Simulation summary

We ran r2SCAN+rVV10 on PuLiRb2Cl6 in Fm-3m, No. 225 and found that its formation energy is -2.36 eV per atom.
When Cd5Rb2As4 in Cmcm, No. 63 is calculated with r2SCAN+rVV10, the formation energy is -0.40 eV per atom.
When CrTaP in P-62m, No. 189 is calculated with r2SCAN, the formation energy is -0.67 eV per atom.
When Nb2CuLaO7Cl in P4/mmm, No. 123 is calculated with r2SCAN+U, the formation energy is -2.75 eV per atom.
When Mn2Y3Sb3O14 in R-3m, No. 166 is calculated with r2SCAN+U, the formation energy is -2.62 eV per atom.
We ran r2SCAN on PdAcCsO3 in C2/m, No. 12 and found that its formation energy is -2.12 eV per atom.
We ran r2SCAN on In9Pt2Ba3 in Immm, No. 71 and found that its formation energy is -0.57 eV per atom.
We ran r2SCAN+rVV10 on PtCo2La6 in P-31m, No. 162 and found that its formation energy is -0.20 eV per atom.
We ran r2SCAN on ZnNiY2 in Amm2, No. 38 and found that its formation energy is -0.34 eV per atom.
When Ca2H4F13As in P4_322, No. 95 is calculated with r2SCAN, the formation energy is -2.65 eV per atom.
When SrFrSb in P4/nmm, No. 129 is calculated with r2SCAN+rVV10, the formation energy is -0.97 eV per atom.
When In3Pd2Ca2 in C2/m, No. 12 is calculated with r2SCAN, the formation energy is -0.70 eV per atom.
When CuYSi2 in P2_1/m, No. 11 is calculated with r2SCAN, the formation energy is -0.61 eV per atom.
When ZnSr2Si in Amm2, No. 38 is calculated with r2SCAN, the formation energy is -0.38 eV per atom.
We ran r2SCAN+rVV10 on CuPS3 in C2/m, No. 12 and found that its formation energy is -0.25 eV per atom.
When Ir4CoFe in Cmc2_1, No. 36 is calculated with r2SCAN, the formation energy is -0.01 eV per atom.